Simulation summary

[r2SCAN+rVV10] UK2Te2Se [#12]: band centre from the Fermi level (filled shells, Te 5s) = -10.39 eV, electrons per atom (filled shells, Te 5p) = 4.7, band centre from the Fermi level (filled shells, Te 5p) = -1.93 eV, electrons per atom (filled shells, Se 4p) = 4.7, band centre from the Fermi level (filled shells, Se 4p) = -2.55 eV
[r2SCAN+rVV10] MgIn3Bi2 intermetallic [#141]: band centre from the Fermi level (filled shells, Bi 6p) = -2.90 eV
[r2SCAN+rVV10] ordered LaSb0.8As0.2 [#139]: band centre from the Fermi level (filled shells, Sb 5p) = -1.62 eV, electrons per atom (filled shells, As 4s) = 1.6, band centre from the Fermi level (filled shells, As 4s) = -9.69 eV, electrons per atom (filled shells, As 4p) = 3.9, band centre from the Fermi level (filled shells, As 4p) = -1.68 eV
[r2SCAN+rVV10] Bi2Y4SbAs [#10]: band centre from the Fermi level (filled shells, As 4p) = -2.63 eV